DFT results

[DFT (r2SCAN)] amorphous InGaZnO4 (cooled at 3 K/ps), O atom (bonded to 3 In and 1 Zn; 2.85 Å from the defect) at interstitial H (charge -1; as H on metal; nearest metals Zn at 1.6 Å, Zn at 1.8 Å, Ga at 2.8 Å, Ga at 3.0 Å and In at 3.1 Å) (remark: such values missed their lab check; a learned potential made the glass; usually not the lowest form at this charge): C_Q (e²qQ/h) of ¹⁷O = 1.76 MHz, electric field gradient asymmetry parameter = 0.43